1. W3Pt11 [Pm]: PBEsol DOS near E$_F$ (about ±0.4 eV) 0.701 states/eV per atom
2. D022 VAl$_3$: HSE06 DOS near E$_F$ (about ±0.4 eV) 0.194 states/eV per atom
3. InAl2NAs2 [P3m1]: PBEsol isotropic shear modulus μ (Hill approximation) 37.63 GPa, Young's modulus (Voigt–Reuss–Hill average) 98.00 GPa, second-order elastic constant C$_{11}$ 139.6 GPa, second-order elastic constant C$_{12}$ 55.86 GPa, second-order elastic constant C$_{13}$ 46.70 GPa, second-order elastic constant C$_{33}$ 165.5 GPa
4. TaAu$_2$Cu, (110) thin film, ≈8-Å-thick layer: r²SCAN WF 4.58 eV